1. SrMnRhGe₂, thin film exposing the (100) face, about 8 Å thick, with Fe for the outermost Mn: GGA-PBEsol workfunction 3.86 eV
2. Nb₂In₅, thin film exposing the (100) face, about 10 Å thick, with Zn for the outermost In: HSE workfunction 3.97 eV
3. (101) Pd₅Zn₄Al surface (space group #123), 9.0 Å film: r²SCAN+SOC workfunction 4.23 eV
4. (001) TiFeP surface (space group #62), 13.4 Å film: r²SCAN (remark: doubtful) workfunction 3.86 eV
5. MnS₂ (space group #164), 2D form, 2 layers: rVV10 workfunction 5.91 eV
6. (001) ScCo₄Sn₂Ge₄ surface (space group #121), 12.4 Å film: DFT-LDA workfunction 4.90 eV
7. (10-10) Y₄Zn₃Al surface (space group #166), 4.3 Å film: GGA-PBEsol workfunction 3.28 eV
8. (100) ScIrGa surface (space group #62), 9.5 Å film: r²SCAN workfunction 3.18 eV
9. (010) Co₆Al₅Ge surface (space group #65), 12.0 Å film: BEEF-vdW workfunction 4.99 eV
10. La₃Zn₂Al, thin film exposing the (110) face, about 13 Å thick, with In for the outermost Al: optB88-vdW workfunction 2.58 eV
11. (010) Zr₂Ru₃PdSi₃ surface (space group #38), 10.9 Å film: GGA-PBEsol workfunction 3.83 eV
12. (11-20) YCuSi surface (space group #187), 16.3 Å film: r²SCAN+SOC workfunction 3.97 eV
13. (10-10) Fe₆Ge₂P surface (space group #189), 16.4 Å film: GGA-PBEsol workfunction 4.72 eV
14. (001) TiTaGe surface (space group #139), 14.1 Å film: r²SCAN workfunction 3.60 eV
15. (100) Co₃Si surface (space group #139), 7.1 Å film: EV93 workfunction 4.19 eV
16. (10-11) IrCo surface (space group #166), 9.1 Å film: HSE12 (remark: doubtful: the cells may be in different spin or electronic states, so their differences needn't come from the stated change) workfunction 4.84 eV